Calculated properties

| Compound | Space group | Functional | Compression modulus [GPa] |
|---|---|---|---|
| tetragonal AgBa₂NRh | P4/mmm, #123 | PET-OMat-S (machine-learned potential) | 53 |
| PtCo3Ni | Cm | PET-OMat-S (machine-learned potential) | 206 |